Relaxed structures from a DFT study of V on W's site at the 1/2⟨111⟩ screw dislocation in W (Im-3m)

They can include metastable forms and reference structures, such as a clean host or a free molecule. Learned potentials proposed many of the starting structures, and made any amorphous part.

The defect in the dipole's cell (VW692), relaxed in PBEsol with the first 510 atoms held:
693
Lattice="27.0911 -24.573 1.3645 27.0911 24.573 -1.3645 0 0 8.1959" pbc="T T T"
W 27.739 21.22 -1.048
W 14.846 12.286 -0.56
W 38.057 12.286 -0.622
W 18.725 10.058 -0.394
W 18.725 14.513 -0.394
W 34.188 14.516 -0.444
W 18.73 5.598 -0.292
W 22.596 7.825 -0.271
W 30.321 7.82 -0.297
W 26.46 10.053 -0.285
W 22.595 12.285 -0.315
W 30.324 12.285 -0.341
W 26.46 14.517 -0.285
W 22.596 16.746 -0.27
W 30.321 16.75 -0.297
W 26.457 5.587 -0.202
W 26.457 18.983 -0.201
W 30.312 21.222 -0.164
W 18.73 1.13 -0.056
W 9.648 3.382 -0.082
W 22.593 3.359 -0.137
W 26.447 1.117 -0.048
W 26.448 23.455 -0.047
W 9.663 7.834 0.073
W 18.719 -3.354 0.215
W 14.889 -1.138 0.218
W 13.558 5.616 0.33
W 13.552 10.061 0.293
W 4.501 -1.111 0.377
W 50.966 -1.122 0.412
W 36.767 14.515 0.355
W 14.84 -5.6 0.491
W 8.349 1.134 0.536
W 17.436 7.83 0.506
W 17.432 12.285 0.46
W 32.9 12.285 0.502
W 32.897 16.749 0.546
W 38.052 -10.062 0.614
W 4.494 3.365 0.618
W 21.306 10.056 0.584
W 29.036 10.053 0.603
W 25.172 12.285 0.616
W 21.306 14.514 0.584
W 29.035 14.518 0.603
W 13.577 1.143 0.677
W 17.444 3.369 0.681
W 21.307 5.595 0.679
W 29.031 5.586 0.688
W 25.172 7.822 0.658
W 25.172 16.748 0.659
W 21.307 18.976 0.68
W 29.031 18.985 0.689
W 10.966 -7.831 0.756
W 10.956 -3.378 0.835
W 25.167 3.355 0.781
W 25.166 21.217 0.783
W 21.302 1.125 0.865
W 8.365 5.604 0.854
W 7.092 -5.594 1.009
W 29.011 -3.359 1.044
W 17.446 -1.116 1.026
W 25.157 -1.118 0.955
W 25.147 -18.984 1.107
W 25.147 -5.588 1.108
W 21.292 -3.351 1.072
W 12.257 3.415 1.137
W 12.257 7.837 1.137
W 32.874 -18.973 1.198
W 21.283 -16.751 1.203
W 29.008 -16.746 1.177
W 25.144 -14.517 1.191
W 21.28 -12.286 1.248
W 29.009 -12.286 1.222
W 25.144 -10.054 1.192
W 21.283 -7.821 1.204
W 29.009 -7.825 1.177
W 49.684 -3.36 1.23
W 7.067 -1.116 1.246
W 32.879 -14.514 1.3
W 32.879 -10.059 1.301
W 17.422 -5.593 1.263
W 16.141 10.059 1.327
W 35.477 12.286 1.317
W 16.141 14.512 1.328
W 17.416 -10.056 1.35
W 13.556 -3.378 1.437
W 3.211 1.126 1.408
W 16.149 5.603 1.419
W 35.476 16.746 1.351
W 13.547 -12.287 1.528
W 36.758 -12.287 1.467
W 13.547 -7.831 1.515
W 20.017 7.828 1.501
W 23.884 10.054 1.53
W 31.611 10.053 1.461
W 20.015 12.285 1.454
W 27.748 12.285 1.518
W 23.884 14.516 1.531
W 31.611 14.518 1.461
W 20.017 16.743 1.502
W 10.935 1.141 1.594
W 7.069 3.37 1.591
W 23.882 5.591 1.617
W 27.747 7.82 1.56
W 27.747 16.75 1.561
W 23.882 18.98 1.618
W 31.605 18.983 1.552
W 40.643 -10.062 1.658
W 16.163 1.133 1.737
W 20.019 3.365 1.655
W 27.739 3.351 1.683
W 27.739 21.22 1.684
W 9.673 -5.6 1.781
W 23.876 1.121 1.778
W 27.728 -23.452 1.859
W 20.012 -1.111 1.896
W 27.729 -1.121 1.861
W 10.956 5.617 1.943
W 23.865 -21.221 1.955
W 27.721 -18.98 2.021
W 27.722 -5.591 2.021
W 23.865 -3.352 1.955
W 23.857 -16.751 2.078
W 31.587 -16.744 2.137
W 27.72 -14.516 2.108
W 23.856 -12.286 2.12
W 27.72 -10.055 2.108
W 23.857 -7.821 2.079
W 31.587 -7.828 2.138
W 19.999 -5.588 2.088
W 5.793 -3.355 2.058
W 16.145 -3.365 2.138
W 9.624 -1.138 2.056
W 38.057 12.286 2.11
W 19.993 -14.518 2.177
W 31.589 -12.286 2.185
W 19.993 -10.054 2.177
W 1.929 -1.114 2.218
W 14.85 7.834 2.201
W 14.846 12.286 2.172
W 35.463 -14.513 2.311
W 16.127 -12.286 2.321
W 35.463 -10.06 2.311
W 16.128 -7.826 2.288
W 5.783 1.13 2.329
W 52.247 1.117 2.321
W 18.725 10.058 2.338
W 18.725 14.513 2.338
W 34.188 14.516 2.288
W 14.865 3.382 2.354
W 18.73 5.598 2.44
W 30.321 7.82 2.435
W 26.46 10.053 2.447
W 22.595 12.285 2.417
W 30.324 12.285 2.391
W 26.46 14.517 2.447
W 30.321 16.75 2.435
W 39.348 -12.287 2.501
W 12.256 -10.059 2.502
W 12.257 -5.603 2.502
W 12.258 -1.144 2.499
W 26.457 5.587 2.53
W 22.596 7.825 2.461
W 22.596 16.746 2.462
W 26.457 18.983 2.531
W 9.648 3.382 2.65
W 22.593 3.359 2.595
W 30.312 21.222 2.568
W 18.73 1.13 2.676
W 26.447 1.117 2.684
W 26.448 23.455 2.685
W 22.584 -1.114 2.787
W 9.663 7.834 2.805
W 26.437 -21.217 2.856
W 8.368 -3.366 2.867
W 18.719 -3.354 2.947
W 26.438 -3.355 2.857
W 22.573 -18.986 2.95
W 30.297 -18.976 2.959
W 26.432 -16.749 2.979
W 22.568 -14.518 3.035
W 26.432 -12.285 3.023
W 22.568 -10.053 3.035
W 26.432 -7.823 2.98
W 22.573 -5.587 2.95
W 30.297 -5.596 2.959
W 14.889 -1.138 2.95
W 13.552 10.061 3.025
W 34.168 -16.743 3.132
W 30.298 -14.515 3.054
W 18.704 -12.286 3.137
W 30.298 -10.057 3.055
W 18.707 -7.823 3.093
W 4.501 -1.111 3.109
W 50.966 -1.122 3.144
W 13.558 5.616 3.062
W 36.767 14.515 3.087
W 34.172 -12.286 3.178
W 14.84 -5.6 3.223
W 17.436 7.83 3.238
W 17.432 12.285 3.192
W 32.9 12.285 3.234
W 38.052 -14.512 3.345
W 14.837 -10.058 3.283
W 38.052 -10.062 3.346
W 8.349 1.134 3.268
W 21.306 10.056 3.316
W 29.036 10.053 3.335
W 25.172 12.285 3.348
W 21.306 14.514 3.316
W 29.035 14.518 3.335
W 32.897 16.749 3.278
W 13.577 1.143 3.409
W 4.494 3.365 3.35
W 17.444 3.369 3.413
W 21.307 5.595 3.411
W 29.031 5.586 3.42
W 25.172 7.822 3.39
W 25.172 16.748 3.391
W 21.307 18.976 3.412
W 29.031 18.985 3.421
W 10.966 -7.831 3.488
W 25.167 3.355 3.513
W 25.166 21.217 3.515
W 10.956 -3.378 3.567
W 21.302 1.125 3.597
W 8.365 5.604 3.586
W 7.092 -5.594 3.741
W 25.157 -1.118 3.687
W 29.011 -21.213 3.774
W 25.147 -18.984 3.839
W 25.147 -5.588 3.84
W 21.292 -3.351 3.804
W 29.011 -3.359 3.776
W 17.446 -1.116 3.758
W 32.874 -18.973 3.93
W 21.283 -16.751 3.935
W 29.008 -16.746 3.909
W 25.144 -14.517 3.923
W 25.144 -10.054 3.924
W 21.283 -7.821 3.936
W 29.009 -7.825 3.909
W 12.257 3.415 3.869
W 12.257 7.837 3.869
W 32.879 -14.514 4.032
W 21.28 -12.286 3.98
W 29.009 -12.286 3.954
W 32.879 -10.059 4.033
W 17.422 -5.593 3.995
W 49.684 -3.36 3.962
W 7.067 -1.116 3.978
W 35.477 12.286 4.049
W 17.416 -10.056 4.082
W 3.211 1.126 4.14
W 16.141 10.059 4.059
W 16.141 14.512 4.06
W 35.476 16.746 4.083
W 36.758 -12.287 4.199
W 13.547 -7.831 4.247
W 13.556 -3.378 4.169
W 16.149 5.603 4.151
W 20.017 7.828 4.233
W 31.611 10.053 4.193
W 20.015 12.285 4.186
W 31.611 14.518 4.193
W 20.017 16.743 4.234
W 13.547 -12.287 4.26
W 10.935 1.141 4.326
W 7.069 3.37 4.323
W 23.882 5.591 4.349
W 27.747 7.82 4.292
W 23.884 10.054 4.262
W 27.748 12.285 4.25
W 23.884 14.516 4.263
W 27.747 16.75 4.293
W 31.605 18.983 4.283
W 40.643 -10.062 4.39
W 20.019 3.365 4.387
W 27.739 3.351 4.415
W 23.882 18.98 4.35
W 27.739 21.22 4.416
W 9.673 -5.6 4.513
W 16.163 1.133 4.469
W 23.876 1.121 4.51
W 27.728 -23.452 4.591
W 20.012 -1.111 4.628
W 27.729 -1.121 4.593
W 23.865 -21.221 4.687
W 23.865 -3.352 4.687
W 10.956 5.617 4.675
W 27.721 -18.98 4.753
W 23.857 -16.751 4.81
W 27.72 -14.516 4.84
W 27.72 -10.055 4.84
W 23.857 -7.821 4.811
W 19.999 -5.588 4.82
W 27.722 -5.591 4.753
W 5.793 -3.355 4.79
W 9.624 -1.138 4.788
W 38.057 12.286 4.842
W 31.587 -16.744 4.869
W 19.993 -14.518 4.909
W 23.856 -12.286 4.852
W 31.589 -12.286 4.917
W 19.993 -10.054 4.909
W 31.587 -7.828 4.87
W 16.145 -3.365 4.87
W 14.85 7.834 4.933
W 14.846 12.286 4.904
W 35.463 -14.513 5.043
W 35.463 -10.06 5.043
W 16.128 -7.827 5.02
W 1.929 -1.114 4.95
W 34.188 14.516 5.02
W 16.127 -12.286 5.053
W 5.783 1.13 5.061
W 52.247 1.117 5.053
W 14.865 3.382 5.086
W 18.725 10.058 5.07
W 22.595 12.285 5.149
W 30.324 12.285 5.123
W 18.725 14.513 5.07
W 39.348 -12.287 5.233
W 12.256 -10.059 5.234
W 12.257 -5.603 5.234
W 12.258 -1.144 5.231
W 18.73 5.598 5.172
W 22.596 7.825 5.193
W 30.321 7.82 5.167
W 26.46 10.053 5.179
W 26.46 14.517 5.179
W 22.596 16.746 5.194
W 30.321 16.75 5.167
W 22.593 3.359 5.327
W 26.457 5.587 5.262
W 26.457 18.983 5.263
W 30.312 21.222 5.3
W 18.73 1.13 5.408
W 26.447 1.117 5.416
W 9.648 3.382 5.382
W 26.448 23.455 5.417
W 22.584 -1.114 5.519
W 9.663 7.834 5.537
W 26.437 -21.217 5.588
W 8.368 -3.366 5.599
W 26.438 -3.355 5.589
W 22.573 -18.986 5.682
W 30.297 -18.976 5.691
W 26.432 -16.749 5.711
W 26.432 -7.823 5.712
W 22.573 -5.587 5.682
W 30.297 -5.596 5.691
W 18.719 -3.354 5.679
W 14.889 -1.138 5.682
W 22.568 -14.518 5.767
W 30.298 -14.515 5.786
W 26.432 -12.285 5.755
W 22.568 -10.053 5.767
W 30.298 -10.057 5.786
W 18.707 -7.823 5.825
W 4.501 -1.111 5.841
W 13.558 5.616 5.794
W 13.552 10.061 5.757
W 36.767 14.515 5.819
W 34.168 -16.743 5.864
W 18.704 -12.286 5.869
W 34.172 -12.286 5.91
W 50.966 -1.122 5.876
W 17.432 12.285 5.924
W 14.837 -10.058 6.015
W 14.84 -5.6 5.955
W 8.349 1.134 6
W 17.436 7.83 5.97
W 21.306 10.056 6.048
W 32.9 12.285 5.966
W 21.306 14.514 6.048
W 32.897 16.749 6.01
W 38.052 -14.512 6.077
W 38.052 -10.062 6.078
W 13.577 1.143 6.141
W 4.494 3.365 6.082
W 17.444 3.369 6.145
W 21.307 5.595 6.143
W 25.172 7.822 6.122
W 29.036 10.053 6.067
W 25.172 12.285 6.08
W 29.035 14.518 6.067
W 25.172 16.748 6.123
W 21.307 18.976 6.144
W 10.966 -7.831 6.22
W 25.167 3.355 6.245
W 29.031 5.586 6.152
W 29.031 18.985 6.153
W 25.166 21.217 6.247
W 10.956 -3.378 6.299
W 21.302 1.125 6.329
W 8.365 5.604 6.318
W 25.157 -1.118 6.419
W 29.011 -21.213 6.506
W 7.092 -5.594 6.473
W 21.292 -3.351 6.536
W 29.011 -3.359 6.508
W 17.446 -1.116 6.49
W 25.147 -18.984 6.571
W 29.008 -16.746 6.641
W 29.009 -7.825 6.641
W 25.147 -5.588 6.572
W 12.257 3.415 6.601
W 12.257 7.837 6.601
W 32.874 -18.973 6.662
W 21.283 -16.751 6.667
W 25.144 -14.517 6.655
W 21.28 -12.286 6.712
W 29.009 -12.286 6.686
W 25.144 -10.054 6.655
W 21.283 -7.821 6.668
W 17.422 -5.593 6.727
W 49.684 -3.36 6.693
W 7.067 -1.116 6.71
W 32.879 -14.514 6.764
W 17.416 -10.056 6.814
W 32.879 -10.059 6.765
W 16.141 10.059 6.791
W 35.477 12.286 6.781
W 16.141 14.512 6.792
W 35.476 16.746 6.815
W 36.758 -12.287 6.931
W 13.556 -3.378 6.901
W 3.211 1.126 6.872
W 16.149 5.603 6.883
W 31.611 10.053 6.925
W 20.015 12.285 6.918
W 31.611 14.518 6.926
W 13.547 -12.287 6.992
W 13.547 -7.831 6.979
W 20.017 7.828 6.965
W 27.747 7.82 7.024
W 23.884 10.054 6.994
W 27.748 12.285 6.982
W 23.884 14.516 6.995
W 20.017 16.743 6.966
W 27.747 16.75 7.025
W 31.605 18.983 7.016
W 40.643 -10.062 7.122
W 10.935 1.141 7.058
W 7.069 3.37 7.055
W 20.019 3.365 7.119
W 27.739 3.351 7.147
W 23.882 5.591 7.081
W 23.882 18.98 7.082
W 9.673 -5.6 7.245
W 16.163 1.133 7.201
W 23.876 1.121 7.242
W 27.728 -23.452 7.323
W 27.729 -1.121 7.325
W 23.865 -21.221 7.419
W 23.865 -3.352 7.419
W 20.012 -1.111 7.36
W 10.956 5.617 7.407
W 27.721 -18.98 7.485
W 23.857 -16.751 7.542
W 23.857 -7.821 7.543
W 27.722 -5.591 7.485
W 5.793 -3.355 7.522
W 9.624 -1.138 7.52
W 31.587 -16.744 7.601
W 19.993 -14.518 7.641
W 27.72 -14.516 7.572
W 23.856 -12.286 7.584
W 31.589 -12.286 7.649
W 19.993 -10.054 7.641
W 27.72 -10.055 7.572
W 31.587 -7.828 7.602
W 19.999 -5.588 7.552
W 16.145 -3.365 7.602
W 1.929 -1.114 7.682
W 14.85 7.834 7.665
W 35.463 -14.513 7.775
W 16.127 -12.286 7.785
W 35.463 -10.06 7.775
W 16.128 -7.827 7.752
W 5.783 1.13 7.793
W 52.247 1.117 7.785
W 14.865 3.382 7.819
W 39.348 -12.287 7.966
W 12.256 -10.059 7.966
W 12.257 -5.603 7.966
W 12.258 -1.144 7.963
W 26.437 -21.217 8.32
W 8.368 -3.366 8.331
W 26.438 -3.355 8.321
W 22.584 -1.114 8.251
W 22.573 -18.986 8.414
W 30.297 -18.976 8.423
W 26.432 -16.749 8.443
W 26.432 -7.823 8.444
W 22.573 -5.587 8.414
W 30.297 -5.596 8.423
W 22.568 -14.518 8.499
W 30.298 -14.515 8.518
W 26.432 -12.285 8.487
W 22.568 -10.053 8.499
W 30.298 -10.057 8.519
W 34.168 -16.743 8.596
W 18.704 -12.286 8.601
W 34.172 -12.286 8.642
W 18.707 -7.823 8.557
W 14.837 -10.058 8.748
W 38.052 -14.512 8.809
W 29.011 -21.213 9.238
W 34.188 10.055 -0.443
W 30.314 3.35 -0.163
W 44.51 5.59 -0.102
W 40.634 3.362 0.081
W 34.163 -3.369 0.23
W 38.044 -1.124 0.24
W 40.638 7.828 0.152
W 47.109 -3.365 0.289
W 43.25 -1.131 0.369
W 36.767 5.596 0.417
W 36.767 10.057 0.356
W 47.099 1.11 0.529
W 32.898 7.822 0.547
W 38.047 -5.614 0.578
W 36.751 1.139 0.697
W 32.889 3.351 0.696
W 47.089 5.588 0.722
W 41.941 -7.834 0.835
W 43.23 3.362 0.771
W 29.021 1.113 0.854
W 43.218 7.824 0.923
W 41.952 -3.376 0.99
W 32.878 -1.13 0.968
W 45.82 -5.6 1.073
V 39.344 1.157 1.145
W 39.348 5.602 1.139
W 39.348 10.057 1.138
W 32.875 -5.598 1.201
W 36.743 -3.377 1.287
W 45.817 -1.13 1.308
W 17.416 -14.517 1.351
W 36.755 -7.833 1.439
W 49.674 1.113 1.421
W 35.478 7.824 1.352
W 35.465 3.362 1.505
W 41.945 1.139 1.578
W 45.806 3.352 1.58
W 31.607 5.587 1.553
W 40.648 -5.614 1.696
W 31.596 1.111 1.747
W 44.526 -7.83 1.871
W 35.446 -1.131 1.908
W 41.928 5.596 1.86
W 41.928 10.057 1.919
W 31.586 -3.365 1.986
W 44.533 -3.369 2.046
W 40.652 -1.12 2.042
W 38.058 7.828 2.125
W 35.457 -5.601 2.221
W 48.391 -1.127 2.23
W 38.06 3.363 2.197
W 34.188 10.055 2.289
W 44.523 1.115 2.386
W 48.381 3.35 2.437
W 34.185 5.59 2.379
W 39.348 -7.837 2.502
W 39.347 -3.41 2.504
W 34.163 1.115 2.619
W 30.313 3.35 2.569
W 44.511 5.592 2.629
W 43.238 -5.602 2.785
W 30.304 -1.126 2.776
W 40.642 3.371 2.801
W 40.638 7.829 2.884
W 34.162 -3.369 2.961
W 47.108 -3.365 3.021
W 38.027 -1.134 2.962
W 18.706 -16.751 3.093
W 34.169 -7.83 3.135
W 43.247 -1.133 3.098
W 36.769 5.593 3.148
W 36.767 10.057 3.088
W 38.047 -5.614 3.309
W 47.099 1.11 3.26
W 32.898 7.821 3.279
W 36.719 1.14 3.429
W 32.887 3.352 3.428
W 43.233 3.364 3.502
W 47.089 5.588 3.454
W 41.941 -7.834 3.567
W 29.021 1.113 3.586
W 41.953 -3.378 3.718
W 32.877 -1.13 3.7
W 43.218 7.825 3.656
W 45.82 -5.6 3.805
W 32.875 -5.598 3.933
W 39.35 1.144 3.856
W 39.348 5.6 3.871
W 39.348 10.057 3.87
W 36.741 -3.381 4.02
W 45.816 -1.13 4.038
W 17.416 -14.517 4.082
W 35.478 7.824 4.084
W 36.754 -7.833 4.171
W 49.673 1.114 4.152
W 35.461 3.363 4.238
W 41.976 1.134 4.307
W 45.808 3.353 4.311
W 31.606 5.587 4.285
W 40.648 -5.616 4.428
W 31.595 1.11 4.479
W 44.526 -7.831 4.603
W 35.444 -1.134 4.641
W 41.929 5.597 4.592
W 31.587 -3.364 4.718
W 41.929 10.057 4.651
W 44.532 -3.369 4.778
W 40.666 -1.139 4.78
W 38.05 3.373 4.936
W 38.058 7.828 4.856
W 35.457 -5.602 4.954
W 48.391 -1.127 4.962
W 34.188 10.055 5.021
W 44.534 1.115 5.119
W 34.184 5.591 5.111
W 39.348 -7.838 5.234
W 39.348 -3.415 5.235
W 48.382 3.35 5.169
W 30.313 3.35 5.301
W 34.161 1.114 5.353
W 44.511 5.592 5.361
W 43.238 -5.602 5.517
W 30.304 -1.126 5.508
W 40.645 3.373 5.538
W 40.638 7.828 5.616
W 34.163 -3.369 5.695
W 38.031 -1.143 5.698
W 18.707 -16.75 5.825
W 47.108 -3.365 5.752
W 43.252 -1.134 5.832
W 36.767 10.057 5.82
W 34.169 -7.83 5.866
W 36.766 5.596 5.881
W 38.047 -5.616 6.042
W 47.1 1.11 5.992
W 32.898 7.822 6.011
W 36.72 1.135 6.164
W 32.888 3.352 6.161
W 43.234 3.363 6.234
W 47.089 5.588 6.186
W 41.941 -7.834 6.299
W 29.022 1.113 6.318
W 32.879 -1.13 6.433
W 43.218 7.825 6.388
W 45.82 -5.6 6.537
W 41.954 -3.38 6.453
W 39.341 1.143 6.628
W 39.347 5.6 6.603
W 39.348 10.057 6.602
W 32.875 -5.598 6.665
W 17.416 -14.517 6.815
W 36.743 -3.379 6.755
W 45.818 -1.131 6.772
W 35.478 7.824 6.816
W 36.754 -7.834 6.903
W 49.674 1.114 6.885
W 41.976 1.139 7.041
W 35.462 3.364 6.97
W 45.809 3.353 7.044
W 31.607 5.587 7.017
W 40.648 -5.615 7.161
W 31.596 1.11 7.212
W 44.526 -7.83 7.335
W 41.926 5.593 7.325
W 35.449 -1.133 7.375
W 41.928 10.057 7.383
W 31.587 -3.365 7.45
W 44.533 -3.369 7.511
W 40.669 -1.129 7.517
W 38.058 7.829 7.589
W 35.457 -5.602 7.686
W 48.391 -1.127 7.695
W 38.053 3.371 7.673
W 34.184 5.591 7.843
W 44.533 1.116 7.854
W 48.382 3.35 7.902
W 39.347 -7.837 7.966
W 39.348 -3.411 7.966
W 34.173 1.114 8.086
W 43.238 -5.602 8.25
W 30.304 -1.126 8.24
W 18.706 -16.751 8.557
W 34.169 -7.83 8.599
